Calculated properties

Bi$_{3}$Rh$_{4}$La$_{2}$ in #64 | DFT (r2SCAN) | states at the Fermi level 0.62 per eV per atom
Sn$_{3}$PdIrRhLa$_{3}$ in #174 | DFT (r2SCAN) | states at the Fermi level 0.56 per eV per atom
GaRh$_{2}$CaSi in #107 | DFT (r2SCAN) | states at the Fermi level 0.38 per eV per atom
AlRu$_{2}$Sc$_{2}$ in #71 | DFT (r2SCAN) | states at the Fermi level 0.63 per eV per atom
ZnNi$_{3}$Ca$_{2}$As$_{4}$ in #115 | DFT (r2SCAN) | states at the Fermi level 0.31 per eV per atom
AuPdCa$_{2}$P$_{2}$ in #187 | DFT (r2SCAN) | states at the Fermi level 0.17 per eV per atom
Zn$_{2}$Cu$_{2}$PdTi$_{2}$ in #166 | DFT (r2SCAN) | states at the Fermi level 0.31 per eV per atom
Ni3Fe(PO4)4 in Pm | r²SCAN+U | states at the Fermi level 0.12 per eV per atom
ordered CuSe$_{0.25}$S$_{0.75}$ in #31 | DFT (r2SCAN) | states at the Fermi level 0.75 per eV per atom
Ce$_{3}$LiNa$_{4}$Se$_{8}$ in #166 | r²SCAN+rVV10 | states at the Fermi level 0.89 per eV per atom
Y2Pt3Al4Si in P-4m2 | DFT (r2SCAN) | states at the Fermi level 0.55 per eV per atom
Zn$_{2}$Pt$_{2}$Pd$_{3}$ in #12 | DFT (r2SCAN) | states at the Fermi level 0.54 per eV per atom
FeLuC$_{2}$ in #38 | DFT (r2SCAN) | states at the Fermi level 0.41 per eV per atom
Al$_{3}$Nb$_{2}$Zr$_{4}$C$_{3}$ in #15 | DFT (r2SCAN) | states at the Fermi level 0.35 per eV per atom
Bi2MnPtO8 in Cmmm | DFT (r2SCAN) | states at the Fermi level 0.22 per eV per atom
BiRuAsO in #129 | DFT (r2SCAN) | states at the Fermi level 0.31 per eV per atom
Sn$_{2}$PtIrLa in #129 | DFT (r2SCAN) | states at the Fermi level 0.56 per eV per atom
SnAu in #63 | DFT (r2SCAN) | states at the Fermi level 0.43 per eV per atom
Y3Cu2Ga9 in Immm | DFT (r2SCAN) | states at the Fermi level 0.37 per eV per atom
SnCuCa in #187 | DFT (r2SCAN) | states at the Fermi level 0.26 per eV per atom
Ca2Pd5Cu2Ag in P4/mbm | DFT (r2SCAN) | states at the Fermi level 0.25 per eV per atom
Ga$_{5}$Zn$_{2}$Ag$_{2}$ in #2 | DFT (r2SCAN) | states at the Fermi level 0.26 per eV per atom
Sn$_{2}$Hf$_{5}$C$_{3}$ in #166 | DFT (r2SCAN) | states at the Fermi level 0.25 per eV per atom
CrBAsO in Pmc21 | DFT (r2SCAN) | states at the Fermi level 0.13 per eV per atom